Calculated properties

formula  functional  R(Si-H_LG) in the reactant, LG = leaving group [Å]  cumulative Wiberg-Mayer bond order of the leaving ligand to the remaining fragment  relaxed stretching force constant of the bond being broken [N/m]  Σq_Bader over the atoms of the leaving ligand, reactant state [e]  electronic dissociation energy to unrelaxed fragments [kJ/mol]
gas-phase reaction SiH2Br2 → SiHBr2 + H  PBE0-D3(BJ)  1.475  0.91  294  -0.65  372
the gas-phase reaction SiH3I → SiH2I + H  PBE0-D3(BJ)  1.480  0.94  289  -0.66  374
gas-phase reaction SiH3(CF3) → SiH2(CF3) + H  PBE0-D3(BJ)  1.479  0.97  293  -0.65  388